Computed values

Task: estimate the r2SCAN+rVV10 result for Ag$_{i}$ in MgIn$_2$Te$_4$ [I$\bar{4}$, #82] (remark: in a cell of 14 atoms, may include the filling of a band).
Answer: binding energy E$_b$ of one inserted Ag atom -1.01 eV

Task: estimate the r2SCAN+rVV10 result for interstitial Ag in K3VSe4 [Pnma].
Answer: binding energy E$_b$ of one inserted Ag atom -0.96 eV, excess volume of the cell with one added Ag atom over the pristine cell 27.7 Å^3 and change in total magnetization of the cell upon insertion of one Ag atom 1 Bohr magnetons

Task: estimate the r2SCAN+rVV10 result for Ag$_{i}$ in Mg$_4$HfTe$_6$ [P$\bar{3}$1m, #162] (remark: in a cell of 22 atoms, may include the filling of a band).
Answer: binding energy E$_b$ of one inserted Ag atom -0.92 eV

Q: What does r2SCAN+rVV10 give for Ag$_{i}$ in Sn$_4$Se$_3$S$_5$ [R3m, #160] (remark: may include the filling of a band)?
A: The binding energy E$_b$ of one inserted Ag atom is 0.08 eV.

Q: What does r²SCAN give for Ag$_{i}$ in TiTa(PO$_4$)$_3$ [R$\bar{3}$, #148] (remark: may include the filling of a band)?
A: The binding energy E$_b$ of one inserted Ag atom is -1.33 eV.

Q: What does r²SCAN give for Ag$_{i}$ in In$_2$(CN$_2$)$_3$ [P312, #149] (remark: may include the filling of a band)?
A: The binding energy E$_b$ of one inserted Ag atom is -0.62 eV.

Q: What does r²SCAN give for Ag$_{i}$ in BiInO$_4$ [P$\bar{4}$2$_1$m, #113]?
A: The binding energy E$_b$ of one inserted Ag atom is -1.03 eV, the excess volume of the cell with one added Ag atom over the pristine cell is 17.0 Å^3 and the change in total magnetization of the cell upon insertion of one Ag atom is 0.00 Bohr magnetons.